First-principles data

HfPbO3 in Pnma, no. 62; DFT-PBEsol; energy of formation -2.57 eV/atom
Cd2BaO3 in Immm, no. 71; DFT-r2SCAN; shear modulus 41 GPa; Young's modulus 108 GPa
W6PoSe5S6 in C2/m; a fit to the RPA's screening (on r2SCAN's bands); inverse range of the screening 1.33 Å⁻¹
Ga11Li5Sb6SiSe9S3 in P1, no. 1; r2SCAN+rVV10; net moment 0.00 μB/atom